Simulation summary

Cs$_2$SrZn$_2$Se$_2$S$_2$ in C2/m by HSE06 (remark: doubtful: it includes the strain energy of another functional's geometry) => mixing energy relative to Cs$_2$SrZn$_2$Se$_4$ and Cs$_2$SrZn$_2$S$_4$ in the C2/m structure -5.725 meV atom⁻¹